r²SCAN gives LiNi2Si in Fm-3m a formation energy of -0.48 eV per atom.